DFT results

Q: What does PBEsol give for BaSrHf2O6 in P4/mmm (P4/mmm order with 67% unlike pairs)?
A: The configurational energy relative to the ordered P4/mmm structure containing 33% unlike pairs is 2.016 meV per atom.

Task: estimate the TPSS result for barium iron niobate in P4/mmm, tetragonal (P4/mmm-ordered, unlike-pair fraction 67%) (remark: doubtful: it includes the strain energy of another functional's geometry).
Answer: configurational energy relative to the ordered P4/mmm structure containing 33% unlike pairs -1.168 meV per atom